r2SCAN+rVV10 gives alpha-sodium trioxovanadate(V) a net moment of 0.0 μB/atom.
DFT-r2SCAN gives Pd$_{5}$AgP (P4/mmm) a density of 10.42 g/cm³, an energy above competing phases of 6 meV/atom, a cohesive energy of 4.15 eV/atom and a states at Fermi level of 0.38 per eV per atom.
DFT-r2SCAN gives CuZn (Pnma) an energy of formation of -0.1 eV/atom. Experimentally, CuZn (β′, Pm-3m) has a formation enthalpy of -0.1215 eV/atom (298 K).
PBEsol, at 300 K with vibrations predicts that VFeP (Pnma) has a volume at 300 K with vibrations by PBEsol of 11.18 Å³ per atom.
r2SCAN, from the Fermi surface gives BaHf4S8 (R3m) a mean plasma frequency of 2.92 eV.
DFT-r2SCAN gives LiCuSn$_{2}$ (P-3m1) a net moment of 0.0 μB/atom.
DFT-PBEsol predicts that SrMgSi$_{3}$ (I4mm) (wavelength: 300, thickness: 10) has a least plasma energy over polarisations of 1.81 eV, a ratio of the second-greatest to the greatest of the three principal plasma energies of 1, a reflectance at 300 nm of 68 %, a plasmonic quality −ε1/ε2 at 300 nm of 0.97, a lightness L* of 82 and a redness a* of 4.
DFT-r2SCAN gives LaAu$_{4}$ (I4/mmm) a net moment of 0.0 μB/atom.
DFT-r2SCAN gives Ti3Tc3BP2 (P-62m) a resistivity at 300 K of a square wire 8 nm wide in r2SCAN of 70.6 μΩ cm.
r2SCAN+rVV10 predicts that lithium calcium aluminum fluoride (P-31c) has a static permittivity of 6.
DFT-r2SCAN predicts that TmScO3 (Pnma) has a volume of 12 Å³/atom.
DFT-HSE06 gives Rb$_{3}$Na$_{5}$Ti$_{4}$O$_{12}$ (Cm) a calculated band gap of 5.3 eV.